{"formula": "silicon (space group Fd-3m) substitutionally doped with carbon to 3.9×10²⁰ atoms/cm³ (0.781 atomic percent)", "case": "periodic charge-neutral doping, pristine r2SCAN lattice constants, SOC not included", "xc": "LAK on r2SCAN geometries", "remark": "not checked against measurements", "band velocity relative to the undoped band's (corrected for the array's band folding, conduction band, at the level that one electron per dopant would reach)": 0.96, "spectral weight kept by the unfolded band (conduction band, at the level that one electron per dopant would reach) [%]": 92, "share of the band on C (conduction band, at the level that one electron per dopant would reach) [%]": 1.7, "share of the band on the replaced atom before doping (conduction band, at the level that one electron per dopant would reach) [%]": 0.8}
{"formula": "wurtzite MgO with 6 Be for Mg in 16 formula units", "case": "quasi-random site occupation (one cell), zero-stress geometry", "xc": "DFT (LDA)", "remark": "not checked against measurements; the rock-salt cell is probably only metastable; the rock-salt cell is far from its ideal form; the wurtzite cell's phonons weren't tested", "energy relative to the rock-salt phase [meV per formula unit]": -72.9}
{"formula": "self-trapped holes (a peroxide at charge +2) in amorphous In-Zn oxide (In:Zn = 1:5)", "case": "on atoms within a few Å of an O site at the top of the valence band, originally bonded to Zn at 1.94 Å, Zn at 1.99 Å, Zn at 2.03 Å, Zn at 2.06 Å", "xc": "HSE06 (relaxed in HSE06)", "remark": "a learned potential made the glass; not checked against measurements, and a related check on crystals missed; one site in one model", "transition level below conduction band (+1/0) [eV]": 1.99, "transition level above valence band (+1/0) [eV]": 0.23}
{"formula": "clean Au(111)", "case": "ordered monolayer of the thiol C8H18S (R-SH → RS* + ½ H2, R = octyl), coverage 4.58 molecules nm⁻², 1 per surface cell", "xc": "r2SCAN+rVV10 on rev-vdW-DF2 geometries", "remark": "not checked against measurements; without the herringbone reconstruction", "work function of the uncoated surface [eV]": 5.25}
{"formula": "In-Ga-Zn oxide (amorphous, 10:1:1 metal atomic ratio)", "case": "In atom (bonded to 5 O; 3.63 Å from the defect) at an O vacancy holding one H (charge +1; as H on metal; the missing O was bonded to 3 In; nearest metals In at 2.1 Å, In at 2.2 Å, In at 2.3 Å, In at 3.5 Å and In at 3.8 Å)", "xc": "DFT-r2SCAN", "remark": "not checked against measurements; a learned potential made the glass; without the cell's charged background, about 0.2 eV higher per unit of positive charge; with the core hole its sign may differ", "initial-state In 1s binding-energy shift (relative to its element's mean in the defect-free film) [eV]": -0.07, "initial-state In 1s binding-energy shift (relative to the same atom without the defect) [eV]": 0.07}
{"formula": "zinc-blende SiGe", "case": "interstitial hydrogen atom (H_i), ordered alloy, total magnetic moment 1 μB for q = 0 and 0 μB for q = -1", "xc": "DD-r2SCAN", "remark": "one charge is never the lowest (negative U); such values missed their lab check", "vertical emission energy if radiative (electron capture at charge 0) [eV]": 0.79, "vertical photoionization energy (electron release from charge -1) [eV]": 1.00, "vertical emission energy if radiative (hole capture at charge -1) [eV]": 0.09, "vertical photoionization energy (hole release from charge 0) [eV]": 0.31}
{"formula": "clean Ru(0001)", "case": "inhibitor layer of butylphosphonic acid (bound by BuPO3H2 → PC4H10O3* + ½ H2), surface cell area 1.57 nm², 0.6 molecules nm⁻²", "xc": "r2SCAN+rVV10", "mean length of the O-Ru bonds to the surface [Å]": 2.10, "mean Bader charge of a molecule's largest adsorbed fragment [e]": -0.60, "change in the cell's dipole moment from the uninhibited surface (positive if its positive end points outward) [e Å]": 0.69}
{"formula": "gaseous WMe3⁺", "case": "cation of: trimethyltungsten", "xc": "ωB97M-V//ωB97X-D3(BJ)", "remark": "a ground state's spin is unsure", "ground-state spin multiplicity": 3}